First-principles data

amorphous SiO2 with a surface concentration of 1.4 free –OH sites/nm², etch step (*O)3Si(OH) + H2O(g) → (*O)2Si(OH)2 + *OH (H2O breaking the Si-O back bond, with a neighbouring group of the surface as the proton's relay), reaction site: Si, initial bonds to O: 1.62, 1.64, 1.64 and 1.66 Å, bond broken: 1.64 Å, cell area: 1.45 nm² | r2SCAN+rVV10 (remark: one patch of a glass that a learned potential made; one site of one small amorphous model; other bonds change too; the surface is metastable, as it has a lower form) | final-state length of the newly formed Si–O bond: 1.63 Å | shorter newly formed O-H bond length in the product: 0.96 Å | new O–H bond length in the final state, longer of the two: 0.97 Å
bare monoclinic HfO2(-111), reaction SiH4 → SiH3* + H* (dissociative adsorption), 1.31 nm² supercell | r2SCAN+rVV10 | final length of the Si-O bond formed in the reaction: 1.63 Å | final length of the H-Hf bond formed in the reaction: 1.85 Å